Computed values

Q: What does r²SCAN+rVV10 give for Mg2Al2Te2Se3 (P-3m1) (temp. 300 K)?
A: The κL,a is 4.7 W/(m K), the phonon thermal conductivity along b is 4.7 W/(m K) and the c-axis lattice thermal conductivity is 0.71 W/(m K).